SCAN+rVV10 gives V_Al^{0} in In2AlN3 in P63mc (48-atom supercell, elemental reference states) (remark: doubtful: it includes the strain energy of another functional's geometry) an E_f of 7.88 eV.